DFT results

According to HSE06@PBE, Al4TeSe2S [#156] has a computed VBM–CBM gap of 1.2 eV.

According to GW (G₀W₀@PBE), scandium indium gallium nitride (ScInGaN3) [#156] has a computed minimum direct energy gap of 2.599 eV.